Computed values

PBE0-D3(BJ) gives gaseous Ga(GeH3)Cl2 a central-atom-to-ligand Ga-Ge distance of 2.408 angstrom, a central-atom-to-ligand Ga-Cl distance of 2.135 angstrom, a central Ga atomic charge from intrinsic atomic orbitals of 0.63 e and a q_Bader(Ga), central atom of 1.14 e.